First-principles data

Crystal & Symmetry & Method & Result \\
\hline
rhombohedral CdMoF6 & R-3 & r2SCAN+U & mean Bader charge (Cd) 1.57 e; mean Bader charge (Mo) 2.66 e; mean Bader charge (F) -0.71 e \\
triclinic RbMnSn2I8 & P-1 & r2SCAN+U+rVV10 & energy above hull 105 meV/atom; density 4.86 g/cm³; formation energy with spin-orbit coupling -0.672 eV/atom \\